clean (111) surface of iridium with adsorbed N,N-dimethyltrimethylsilylamine, molecular adsorption, coverage 0.98 nm⁻² by r2SCAN+rVV10 → shortest bond length between an N atom of the adsorbate and an Ir atom of the surface 2.31 Å, largest-magnitude change in Si-N bond length on adsorption (signed) 0.111 Å, largest-magnitude change in C-N bond length on adsorption (signed) 0.036 Å, largest-magnitude change in Si-C bond length on adsorption (signed) -0.022 Å